DFT results

α-cristobalite SiO2(101) with 4.9 single silanols per nm², etch step (*O)3Si(CF3) + HF(g) + H2O(g) → (*O)2SiF(CF3) + *OH + H2O(g) (HF breaking the Si-O back bond, with H2O as the proton's relay), 1.63 nm² cell | HSE06-D3(BJ)//r²SCAN+rVV10 with a CCSD(T) cluster correction (remark: not checked against measurements) | co-adsorption energy of both molecules before reaction (negative if bound): -1.19 eV | reaction energy (from the separated reactants to the separated products): 1.00 eV